Calculated properties

Formula	Space group	Case	Theory	Remark	Surface energy γ [J m⁻²]	expt.
monoclinic CaFeSi2O6	C2/c	(010)-oriented surface	DFT-r2SCAN	-	0.9	-
tetragonal AgCu2AsTe4	I-42m	(001)-oriented surface	r2SCAN+rVV10	-	0.5	-
Li2UCl6	P-31m	(10-11) surface	DFT-r2SCAN	-	0.1	-
rhombohedral SrAl2As2O7	R32	(01-12)-oriented surface	DFT-r2SCAN	-	1.0	-
hexagonal CaO	P63/mmc	(11-20)-oriented surface	r2SCAN+rVV10	-	1.0	CaO (Fm-3m): mean surface energy 1.31 J/m² (heat of solution)
tetragonal Sr2MnSbO6	I4/m	(100)-oriented surface	DFT-r2SCAN	-	1.3	-
tetragonal Fe13Rh3	P4/mmm	(110)-oriented surface	DFT-r2SCAN	-	2.4	-
inverse spinel MgIn2O4	Imma	(110)-oriented surface	r2SCAN+rVV10	may be polar	2.0	-
tetragonal MnPd4	I4/m	(001)-oriented surface	DFT-r2SCAN	-	1.7	-
orthorhombic Li2Tl2GeTe4	Fmm2	(010)-oriented surface	r2SCAN+rVV10	may be polar	0.5	-
tetragonal Ca2La2In2N	I41/amd	(112)-oriented surface	DFT-r2SCAN	-	0.8	-
monoclinic Zr2FeNi6	C2/m	(010)-oriented surface	DFT-r2SCAN	-	2.4	-
inverse spinel Mg2SnO4	Imma	(211)-oriented surface	r2SCAN+rVV10	-	1.7	-
rhombohedral CeTh3O8	R-3m	(10-17)-oriented surface	DFT-r2SCAN	-	1.1	-
Ce3ZrO8	P4/mmm	(203) surface	DFT-r2SCAN	-	0.9	-
BaCa2Sb2	P-3m1	(0001) surface	r2SCAN+rVV10	-	0.6	-
monoclinic Cs2SiSe4	C2/m	(31-2)-oriented surface	r2SCAN+rVV10	-	0.3	-
monoclinic Pd4Cu3	C2/m	(201)-oriented surface	DFT-r2SCAN	-	1.6	-
orthorhombic Sc4HgS2	Cmcm	(023)-oriented surface	DFT-r2SCAN	-	1.1	-
orthorhombic MgZr2O5	Cmcm	(100)-oriented surface	DFT-r2SCAN	-	1.0	-
monoclinic As2Se3	C2/m	(100)-oriented surface	r2SCAN+rVV10	-	0.2	-
trigonal RaGe4O9	P321	(02-21)-oriented surface	DFT-r2SCAN	-	1.1	-
rhombohedral Bi2AsSe	R-3m	(10-17)-oriented surface	r2SCAN+rVV10	perhaps lowered by a distortion	0.3	-
monoclinic Ba6BiP3	P21/m	(20-1)-oriented surface	r2SCAN+rVV10	perhaps lowered by a distortion	0.6	-